Simulation summary

crystal; space group; method; result
BaReH9 (barium nonahydridorhenate); Cmcm; r2SCAN + SOC; "spin splitting ΔE_VB 0.00 meV; valence-band spin-splitting coefficient α 0.00 eV Å; conduction-band spin splitting 0.00 meV; k-linear conduction-band spin-splitting coefficient 0.00 eV Å"
InAlSeS2; Cmc2_1; r2SCAN + SOC; "spin splitting ΔE_VB 2 meV; conduction-band spin splitting 0.00 meV"
Rb3Cd2Cl7; I4/mmm; r2SCAN + SOC; "spin splitting ΔE_VB 0.00 meV; valence-band spin-splitting coefficient α 0.00 eV Å; conduction-band spin splitting 0.00 meV; k-linear conduction-band spin-splitting coefficient 0.00 eV Å"
MgCd(NO2)4·2H2O; C2/c; r2SCAN + SOC; "spin splitting ΔE_VB 0.00 meV; valence-band spin-splitting coefficient α 0.00 eV Å; conduction-band spin splitting 0.00 meV; k-linear conduction-band spin-splitting coefficient 0.00 eV Å"
K3LuV2O8; P2_1/m; r2SCAN + SOC; "spin splitting ΔE_VB 0.00 meV; valence-band spin-splitting coefficient α 0.00 eV Å; conduction-band spin splitting 0.00 meV; k-linear conduction-band spin-splitting coefficient 0.00 eV Å"
Na3LaP2; P-3m1; r2SCAN + SOC; "spin splitting ΔE_VB 0.00 meV; valence-band spin-splitting coefficient α 0.00 eV Å; conduction-band spin splitting 0.00 meV; k-linear conduction-band spin-splitting coefficient 0.00 eV Å"
Rb2Ag2SrCl6; C2/m; r2SCAN + SOC; "spin splitting ΔE_VB 0.00 meV; valence-band spin-splitting coefficient α 0.00 eV Å; conduction-band spin splitting 0.00 meV; k-linear conduction-band spin-splitting coefficient 0.00 eV Å"
CsBiBeCl6; P3; r2SCAN + SOC; "spin splitting ΔE_VB 31 meV; conduction-band spin splitting 310 meV"
Ba2BiO4; C2; r2SCAN + SOC; "spin splitting ΔE_VB 2 meV; conduction-band spin splitting 2 meV"
Ag2UO2(SeO3)2; P21/c; r2SCAN + SOC; "spin splitting ΔE_VB 0.00 meV; valence-band spin-splitting coefficient α 0.00 eV Å; conduction-band spin splitting 0.00 meV; k-linear conduction-band spin-splitting coefficient 0.00 eV Å"
FrCu2Cl3; Cmcm; r2SCAN + SOC; "spin splitting ΔE_VB 0.00 meV; valence-band spin-splitting coefficient α 0.00 eV Å; conduction-band spin splitting 0.00 meV; k-linear conduction-band spin-splitting coefficient 0.00 eV Å"
Rb5(HF2)F4·2H2O; Pccn; r2SCAN + SOC; "spin splitting ΔE_VB 0.00 meV; valence-band spin-splitting coefficient α 0.00 eV Å; conduction-band spin splitting 0.00 meV; k-linear conduction-band spin-splitting coefficient 0.00 eV Å"